Computed values

Task: estimate the DFT-HSE06 result for O₈Sr₂W₃ (C2/m) (biaxially strained by -2.4% in the (010) plane) (remark: doubtful).
Answer: calculated band gap 0.22 eV